According to MACE-MPA-0 (machine-learned potential), Lu6In2S7O5 [P1] (remark: doubtful: the cell and its end members may not have kept one structure) has a ΔE_mix vs. R-3 Lu3InO6 and R-3 Lu3InS6 of 123.2 meV/atom.
At the DFT (PBEsol) level, Lu3InS2O4 [P1] (remark: doubtful: the cell and its end members may not have kept one structure) shows a ΔE_mix vs. R-3 Lu3InO6 and R-3 Lu3InS6 of 109.1 meV/atom.